Calculated properties

short-circuited Mo(110)/wurtzite Al0.67Sc0.33N(0001)/Mo(110) capacitor, 8 cation planes thick, ordered alloy with zigzag chains of the rarer cation, bcc Mo strained to fit the film, abrupt single-domain model, with 1/3 N removed and 1/3 O added for each outermost cation at its top interface, polarized away from the top interface; PBEsol on r²SCAN+rVV10 geometries (remark: not checked against measurements; includes any change in the interface's reconstruction); interface N replacement energy vs. the stoichiometric interface and N2 and O2 at 0 K (uncorrected): -2.44 eV per N replaced